hybrid DFT (HSE06) run on O interstitial in low-density amorphous InGaZnO4 (5.24 g/cm³), local structure when q = 0: peroxide unit, one O bound to Ga/Ga at 1.94/1.97 Å, the other to Zn/In at 1.97/2.34 Å (remark: a learned potential made the glass; not checked against measurements, and a related check on crystals missed; a single hole may be bound too weakly; one site in one model; includes a lasting rearrangement of the glass) finished: transition level below conduction band (0/-1) = 0.76 eV, transition level below conduction band (-1/-2) = 1.01 eV, transition level above valence band (0/-1) = 1.90 eV, transition level above valence band (-1/-2) = 1.65 eV